Computed values

When B6P (boron subphosphide) [Pmna] is calculated with r²SCAN, the average volume per atom is 9.0 Å3/atom. We ran r2SCAN+U on Li4Mn3O9Sn2 [P63cm] and found that its average volume per atom is 11.0 Å3/atom.